[HSE06] LaYGeMoO8 in #82 (remark: doubtful: the cell and its end members may not have kept one structure): La2GeMoO8–Y2GeMoO8 mixing energy (I-4 endmembers as reference) = 13.72 meV/atom